Computed values

* Na2(N3)F [C2/m, #12]: the RPA on the volume (on PBEsol's orbitals) RPA equilibrium volume 13.10 Å³ per atom
* K4Ba7Te8 [C2/m]: r²SCAN+rVV10 mean atomic volume 49.8 Å³ per atom